DFT results

Q: What does DFT-HSE06 give for K₅H₄F (Immm)?
A: The atomic volume is 21.9 Å³ per atom.

Task: estimate the PET-OMat-S+D3(BJ) (machine-learned potential) result for LiSeAsS (Cm).
Answer: atomic volume 19.3 Å³ per atom

Q: What does SevenNet-l3i5 (machine-learned potential) give for Pb₂CuO₂F₂ (Fmmm)?
A: The atomic volume is 15.5 Å³ per atom.

Task: estimate the PET-MAD-S 1.6 (machine-learned potential) result for CdBe₃Te₄ (I-42m).
Answer: atomic volume 25.4 Å³ per atom

Q: What does DFT-PBEsol give for CoPdNi₃ (Cm)?
A: The atomic volume is 11.4 Å³ per atom.

Q: What does DFT-HSE06 give for BaAu₃In₃ (Pmmn)?
A: The atomic volume is 24.4 Å³ per atom.

Task: estimate the DFT-PBEsol result for CsRbMnI6 (F-43m).
Answer: atomic volume 38.3 Å³ per atom

Task: estimate the DFT-PBEsol result for HfWSi2C4 (Cm).
Answer: atomic volume 12.2 Å³ per atom

Task: estimate the DFT-PBEsol result for La5Lu3Si8O28 (P1).
Answer: atomic volume 12.9 Å³ per atom

Q: What does DFT-r2SCAN give for Nb3N2 (R-3c)?
A: The atomic volume is 12.4 Å³ per atom.

Task: estimate the r2SCAN+D3(BJ)-ATM result for YZn₂Ga (P6₃/mmc).
Answer: atomic volume 18.2 Å³ per atom

Task: estimate the DFT-PBEsol result for TaNiAl₂ (P4/mmm).
Answer: atomic volume 14.0 Å³ per atom

Task: estimate the DFT-r2SCAN result for Ta₄CrC₄ (I4/m).
Answer: atomic volume 11.6 Å³ per atom

Task: estimate the rev-vdW-DF2 result for Zr3NbSe8 (R-3m).
Answer: atomic volume 24.9 Å³ per atom

Q: What does DFT-HSE06 give for Zr₂Ag₃PdSn₂ (Pn-3m)?
A: The atomic volume is 19.1 Å³ per atom.

Q: What does DFT-r2SCAN give for Cr₄Ga (I4/m)?
A: The atomic volume is 11.8 Å³ per atom.